Simulation summary

the GaAlO3(0001) surface [R-3, No. 148] (17.9 Å film) was studied in DFT-PBE, where its electron affinity equals 3.01 eV.
A 2D sheet of BN (boron nitride) [P-6m2, No. 187] (3 layers) was studied in rev-vdW-DF2, where its electron affinity equals 1.57 eV. Experimentally, BN (cubic, F-43m) has an electron affinity of -0.3 eV.
Within HSE06@PBE, the tetragonal yttrium oxide fluoride(100) surface (5.7 Å film) is found to have an electron affinity of 1.13 eV.
The (100) surface of BiSi2NbO8 [I-4m2] (6.8 Å film) was studied in DFT-r2SCAN, where its electron affinity equals 4.40 eV.
Within DFT-r2SCAN, a (111)-oriented surface of Cs2SeBr6 (cesium hexabromoselenate(IV)) [Fm-3m, No. 225] (6.2 Å film) is found to have an electron affinity of 4.07 eV.
A 2D sheet of rhombohedral tungsten(IV) sulfide (3 layers) was studied in vdW-DF (remark: doubtful), where its electron affinity equals 4.19 eV.
Within HSE06@PBE, the 2H-carborundum(10-10) surface (13.3 Å film, hydrogen-capped) is found to have an electron affinity of 1.93 eV.
Within DFT-PBEsol, the beta-YPS(110) surface [C2/m, No. 12] (16.3 Å film) is found to have an electron affinity of 2.15 eV.
Within BLYP, a 2D sheet of GaTe (gallium monotelluride) is found to have an electron affinity of 3.54 eV.
Within PBE+D3(BJ), a 2D sheet of ZrPtS2Se2 [Pm, No. 6] (4 layers) (remark: doubtful) is found to have an electron affinity of 4.85 eV.
Within DFT (LDA), a 2D sheet of ZnGa2S4 (zinc gallium sulfide) is found to have an electron affinity of 4.31 eV.
The (110) surface of RbAuO [I4/mmm] (20.9 Å film) was studied in DFT-PBEsol, where its electron affinity equals 1.85 eV.
the In4AlP2As3(100) surface [I-4m2, No. 119] (4.2 Å film) was studied in vdW-DF-cx, where its electron affinity equals 3.51 eV.
Within DFT-PBEsol, the diamond cubic elemental silicon(001) surface [Fd-3m, No. 227] (8.2 Å film, hydrogen-capped) is found to have an electron affinity of 3.75 eV.
The (0001) surface of α-quartz SiO2 [P3121] (9.1 Å film) was studied in DFT (LDA), where its electron affinity equals 4.97 eV. Measurements on SiO2 (amorphous) find an electron affinity of 0.9 eV (298 K).
A sheet of ZrTi3N4Cl4 [Cmm2] (1 layer) was studied in DFT (LDA) (remark: doubtful), where its electron affinity equals 6.02 eV.
A (100)-oriented surface of BaSeO4 (barium selenate) [Pnma, No. 62] (4.6 Å film) was studied in DFT-PBE, where its electron affinity equals 2.99 eV.
the Ga2S2Se(100) surface [Imm2, No. 44] (5.6 Å film) was studied in DFT-PBE, where its electron affinity equals 4.21 eV.
the GaAlAs2(010) surface [Cm, No. 8] (4.0 Å film) was studied in DFT-PBE, where its electron affinity equals 3.52 eV.
the LaBa2TaO6(010) surface [C2/m, No. 12] (12.1 Å film) was studied in PW91, where its electron affinity equals 1.94 eV.
A 2D sheet of HfSSe [P3m1, No. 156] (3 layers) was studied in DFT (LDA) (remark: doubtful), where its electron affinity equals 5.56 eV.
Within revPBE, a (001)-oriented film of Sc2InN3 (about 10 Å thick ({110} on the underlying cubic axes), with Y for the outermost Sc) is found to have an electron affinity of 1.64 eV.
Within DFT (LDA), a sheet of Sn2SeTe [P21/m] (2 layers) is found to have an electron affinity of 3.73 eV.
the KNaGeF6(110) surface [F-43m, No. 216] (8.8 Å film) was studied in DFT-PBE, where its electron affinity equals 3.06 eV.